DFT results

According to PET-OMat-S (machine-learned potential), Cd2Zn2S3Se (P3m1) has a volume per atom of 23.9 Å^3/atom.
At the DFT-PBEsol level, cubic MgYCo4 (F-43m) shows a ΔE_f of -0.13 eV per atom.
According to BEEF-vdW, rhombohedral Ga5N2Sb3 (R3m) has a DOS within ~0.2 eV of E_F of 0.184 states/eV per atom.
At the DFT-PBEsol level, tetragonal EuB2 (I4/mmm) (remark: not the ground state) shows a magnetic moment of 2.15 μ_B/atom.
According to hybrid DFT (HSE06), orthorhombic ordered K0.75Rb0.25Br (Cmmm) (on the lattice of K3RbCl4) has a calculated lowest direct band-gap energy E_dir of 5.821 eV.
At the vdW-DF2 level, rhombohedral Ca2MgN6C6O6 (R-3) shows a ΔE_f of -1.32 eV per atom.
At the r²SCAN+SOC level, HfPd6Cd (P4/mmm) (on the lattice of HfPd6In) shows a DOS within ~0.2 eV of E_F of 0.658 states/eV per atom.
According to DFT (r2SCAN), cubic CuAt (F-43m) has a ΔE_f of -0.21 eV per atom.
At the hybrid DFT (HSE06) level, ZrTiFe2 (P4/mmm) shows a lowest zone-centre optic mode frequency (negative when imaginary) of 134.2 cm⁻¹.
According to DFT-PBEsol, orthorhombic Ta5Fe (Cmmm) (remark: without LO-TO splitting) has a highest-frequency Γ mode without LO–TO splitting of 196 cm⁻¹.
According to SCAN+rVV10, cubic LiCa4P3N6 (Im-3m) has a volume per atom of 14.5 Å^3/atom.
At the HSE06+D3(BJ) level, orthorhombic PtNO2F6 (Cmmm) (at 1 GPa) shows a magnetic moment of 0.10 μ_B/atom.
According to PET-OMAD-S+D3(BJ) (machine-learned potential), cubic Cs2RbRhCl6 (Fm-3m) (+3% shear strain between [110] and [001]) has an energy difference ΔE with respect to the unstrained lattice of 0.309 meV/atom and a stress in shear of 0.119 GPa.
According to GFN1-xTB (tight binding), rhombohedral ordered Ge0.7Si0.3 (R3m) (+0.8% biaxial strain in the (11-20) plane) has an energy difference ΔE with respect to the unstrained lattice of 1.315 meV/atom and a direction-averaged in-plane stress σ_ip (positive for tension) of 1.098 GPa.
According to hybrid DFT (HSE06), orthorhombic BaIn2 (Imma) (+0.75% biaxial strain in the (001) plane) has a lowest zone-centre optic mode frequency (negative when imaginary) of 61.14 cm⁻¹.
At the N12-SX level, trigonal ordered Ge0.75Si0.25 (P3m1) (+2% biaxial strain in the (0001) plane, other dimensions held) shows a calculated energy band gap of 0.48 eV.
According to DFT-PBEsol, monoclinic KAuCdS2 (P2/c) has a ΔE_f of -0.69 eV per atom.
According to PBEsol+D3(BJ), hexagonal AgAuAl2O4 (P-6m2) has a hole conductivity effective mass (directional harmonic mean) of 0.462 mₑ.
At the DFT (r2SCAN) level, tetragonal TlNaS (P4/nmm) shows a volume per atom of 25.3 Å^3/atom.
At the DFT-PBEsol level, trigonal CrHfAs2 (P-3m1) (+1% biaxial strain in the (0001) plane) shows a DOS within ~0.4 eV of E_F of 0.486 states/eV per atom, a maximum zone-centre phonon frequency ω_max of the modelled cell of 261.6 cm⁻¹, a maximum local spin moment of 2.566 Bohr magnetons, an energy difference ΔE with respect to the unstrained lattice of 1.836 meV/atom and a direction-averaged in-plane stress σ_ip (positive for tension) of 1.592 GPa.
According to DFT (LDA), orthorhombic AuAgIn3Sn (Pmm2) has a DOS within ~0.2 eV of E_F of 0.371 states/eV per atom.
At the MEAM (force field) level, γ′-TiCo3 (-0.75% biaxial strain in the (001) plane) shows a lowest zone-centre optic mode frequency (negative when imaginary) of 172.7 cm⁻¹.
According to PET-OMat-S (machine-learned potential), tetragonal Ti2Au2NiCuZn2 (P-4m2) has a ΔE_f of -0.30 eV per atom.
According to BLYP+U, rhombohedral CoIr3Sb4Se4 (R3) has a calculated lowest direct band-gap energy E_dir of 1.163 eV.